DFT results

Compound; Case; Functional; Remark; O 1s CLS vs. the same atom with the defect absent [eV]
amorphous In₃GaZn₂O₈ with an amorphous HfO₂ overlayer; "O atom (bonded to 2 In at 2.15 to 2.17 Å and 2 Hf at 2.22 to 2.33 Å; 4.5 Å from the defect's centre; 0.8 Å into the amorphous In3GaZn2O8 from the interface) at an O vacancy (charge +2; 0.1 Å into the amorphous HfO2 from the interface) in a stack"; HSE06 ΔSCF; "atoms' shifts narrowly missed their lab check; one small model of the interface; includes a wider rearrangement of the stack; atoms move off their sites"; 0.25